According to r2SCAN with HSE06's shift, a-Ge40Sb20Se40 (remark: a learned potential made the glass) has an optical constant n at 1550 nm of 4.248.
At the r2SCAN meta-GGA level, a-Al0.59Si0.41O1.097N0.406 (remark: a learned potential made the glass) shows an ε(0) of 7.901.
According to r2SCAN+rVV10, amorphous 95.8HfO2-4.2Al2O3 (mol%) (remark: a learned potential made the glass) has a mass density of 9.105 g/cm³, a tensile modulus of 150.711 GPa, a mean cationic coordination number ⟨CN⟩ of 6.322, a mean nearest-neighbour bond distance of 2.091 angstrom and a formation energy of -3.689 eV atom⁻¹.
At the r2SCAN+rVV10 level, a-Si37Te63 (remark: a learned potential made the glass; this method failed its lab check; its conductivities tend to be low) shows a κ_AF at 300 K of 0.122 W/mK and a D_th at 300 K of 0.112 mm²/s.